TiPtCu$_4$ [F-43m] was studied in DFT-LDA, where its average DOS within approximately ±0.2 eV of the Fermi level equals 0.415 states/eV per atom. Within optPBE-vdW, Zn5Ag [P4/mmm] is found to have an average DOS within approximately ±0.2 eV of the Fermi level of 0.324 states/eV per atom.